alpha-As<sub>2</sub>Te<sub>3</sub> (space group No. 12), Sc-on-As substitution, at the 4i position with 6 Te nearest neighbours at 2.87 Å on average / HSE06 (remark: this charge state isn't settled) / shortest Sc–Te separation, defect charge 0: 2.86 Å / scandium displacement from the lattice site in the 0 charge state: 0.12 Å